DFT results

| Formula | Case | Functional | Remark | Result |
|---|---|---|---|---|
| reaction Ru(C2H5)Cp(CO)2* → Ru(C2H5)(CO)2* + (Cp)* on Ru(10-15) | - | rev-vdW-DF2 | this method puts whole depositions too far uphill | reaction energy relative to isolated adsorbed species, without coadsorbate interactions -1.96 eV |
| amorphous Si3N4 with surface densities of 4.3 NH2 and 4.3 NH per nm² | reaction N-H* + HfCpCl3 → N-HfCl3* + CpH (HfCpCl3 = trichloro(cyclopentadienyl)hafnium), 1.16 nm² of surface per supercell | optB88-vdW//r2SCAN+rVV10 | not checked against measurements; its edge-sharing tetrahedra may be unusually reactive; one patch of a glass that a learned potential made; the slab has a lower form | ΔEr for forming the adsorbed products from the non-interacting reactants -0.93 eV; energy of the separated products relative to the separated reactants -0.39 eV; E_des of the gaseous product 0.54 eV |
| reaction Al(Me-amd)Cl2* → AlCl2* + Me-amd* on Al-terminated RuAl(100) | Me-amd: N,N'-dimethylacetamidinate | optB88-vdW//rev-vdW-DF2 | this method puts whole depositions too far uphill | reaction energy relative to isolated adsorbed species, without coadsorbate interactions 0.40 eV |
| *HCN → *CN + *H over Ir(211) | - | RPBE//rev-vdW-DF2 | not checked against measurements | reaction energy relative to isolated adsorbed species, without coadsorbate interactions -0.12 eV |
| hydroxylated m-HfO2(-111) with 2.3 terminal and 2.3 bridging OH groups per nm² | reaction O-H* + O-Hf(MeCp)2(OMe)* → (O)2Hf(MeCp)2* + MeOH (later ligand exchange; following O-H* + Hf(MeCp)2Me(OMe) → O-Hf(MeCp)2(OMe)* + CH4; the grafted Hf is bonded to one O of the surface), slab model with a 1.31 nm² lateral cell | ωB97M-V//r2SCAN+rVV10 | not checked against measurements | reaction energy to the separated products at the best site found 1.75 eV |
| surface dissociation step CH3CH2CH2C* + * → CH3CH2CHC* + H* on N/Ti-terminated TiN(100) | - | optB88-vdW//rev-vdW-DF2 | not checked against measurements | reaction energy relative to isolated adsorbed species, without coadsorbate interactions 0.47 eV |
| *BHF → *BF + *H over Mo(321) | - | rev-vdW-DF2 | not checked against measurements | reaction energy relative to isolated adsorbed species, without coadsorbate interactions -0.38 eV |
| H2(ads) + Br(ads) → HBr(ads) + H(ads) on Al/Sc-terminated Al3Sc(111) | - | optB88-vdW//rev-vdW-DF2 | not checked against measurements | reaction energy relative to isolated adsorbed species, without coadsorbate interactions 1.33 eV |